Q: What does PBEsol ΔSCF on r2SCAN+rVV10 geometries give for a C atom (in C7H9O2Si; bonded to 3 H and O) of the adsorbed product of the step O-SiPh(OMe)2* + H2O → O-SiPh(OH)(OMe)* + MeOH (earlier: SiPh(OMe)3 binds at O-H and loses OMe as MeOH) on a-SiO2 with OH coverage of 4.1 nm⁻² (θ = 0.69 nm⁻²) (remark: not checked against measurements; one small patch, and a learned potential made the glass; the surface is metastable, as it has a lower form; the product may have lower forms)?
A: The core-level C 1s binding-energy shift (relative to C bonded to 3 H and O in gaseous SiPh(OMe)3) is 0.22 eV.